Simulation summary

r2SCAN run on HfPdNiAl (space group P63mc), neutral Ni-site vacancy (V_Ni), periodic cell with 32 atoms finished: density of states within about 0.4 eV of the Fermi energy = 0.514 states/eV per atom
HSE06 run on MgTiAuAg (space group F-43m), Li atom occupying an Ag lattice site (Li_Ag), sublattice concentration 1/8 finished: density of states within about 0.4 eV of the Fermi energy = 0.451 states/eV per atom
PBEsol run on L12 CoPt3, Hf atom occupying a Pt lattice site (Hf_Pt), sublattice concentration 1/24 finished: density of states within about 0.4 eV of the Fermi energy = 1.255 states/eV per atom, degree of spin polarisation around EF = -47.49 %, maximum site-projected spin moment = 1.863 μ_B
HSE06 run on TiMoC (space group R3m), Nb atom occupying a Mo lattice site (Nb_Mo) (site 2 of 2), sublattice concentration 1/8 finished: density of states within about 0.4 eV of the Fermi energy = 0.533 states/eV per atom
GAM run on BaPd5 (space group P6/mmm), Zn substituting for Pd (8-fold site), 1 in 30 finished: density of states within about 0.4 eV of the Fermi energy = 0.847 states/eV per atom
r²SCAN+rVV10 run on Hf2Zr2Ir2CoNi (space group P-4m2) finished: density of states within about 0.4 eV of the Fermi energy = 0.678 states/eV per atom, degree of spin polarisation around EF = 7.53 %, maximum site-projected spin moment = 1.736 μ_B
PBEsol run on MoCu3Se4 (space group P-43m), neutral Se-site vacancy (V_Se), periodic cell with 32 atoms (remark: doubtful: the average over energy may be far from the value at the Fermi level itself, and can even change the other way) finished: density of states within about 0.4 eV of the Fermi energy = 0.586 states/eV per atom
r2SCAN run on FeCoB2 (space group Amm2), Mn atom occupying a Fe lattice site (Mn_Fe), sublattice concentration 1/6 finished: density of states within about 0.4 eV of the Fermi energy = 0.536 states/eV per atom, degree of spin polarisation around EF = -21.33 %, total spin moment ms of the cell = 8.883 μ_B, maximum site-projected spin moment = 2.478 μ_B
HSE06+D3(BJ) run on WSe6ICl6 (space group P-1), P substituting for Se (site 3 of 3), 1 in 12 finished: density of states within about 0.4 eV of the Fermi energy = 0.397 states/eV per atom
TASK run on SrGaSi (space group P-6m2), Zn atom occupying a Ga lattice site (Zn_Ga), sublattice concentration 1/8 finished: density of states within about 0.4 eV of the Fermi energy = 0.269 states/eV per atom
r²SCAN+SOC run on TaRhP (space group Pnma), S atom occupying a P lattice site (S_P), sublattice concentration 1/8 finished: density of states within about 0.4 eV of the Fermi energy = 0.509 states/eV per atom
r2SCAN run on Ba2SrAg2 (space group P4/mbm), neutral Ag-site vacancy (V_Ag), periodic cell with 30 atoms finished: density of states within about 0.4 eV of the Fermi energy = 0.796 states/eV per atom